Computed values

We ran HISS on a near-interface Ga dangling bond (three N neighbours) with an extra S, SiO2 on polar-face GaN (0.7 Å deep in GaN, interface 1, Ga-face (0001) GaN/SiO2) (remark: one site in one model; a metastable level in HSE06; a lower structure may be missing; the passivant doesn't stay bonded at the defect; the defect moves or rebonds away from this site; its rebonding leaves an atom further out short of a bond; its depth differs with its charge; the same calculation in HSE06 missed its lab check) and found that its E_t − E_v (+5/+4), GaN is 2.60 eV.
We ran TASK on an O vacancy with added 2 H near the interface of Al2O3 on GaN(0001) (0.8 Å into the amorphous Al2O3 from interface 1, the Ga face, (0001), of GaN against Al2O3) (remark: one site in one model; the same calculation in HSE06 missed its lab check) and found that its E_t − E_v (+2/0), GaN is 1.74 eV.
We ran HSE on a near-interface N dangling bond back-bonded to two Si for Si3N4 on polar GaN faces (N-face (000-1) GaN/a-Si3N4 interface 2, 4.6 Å into the Si3N4) (remark: one site in one model; the glass itself may hold the carrier; the defect moves or rebonds away from this site; this method missed its lab check) and found that its E_t − E_v (+1/0), GaN is 0.82 eV.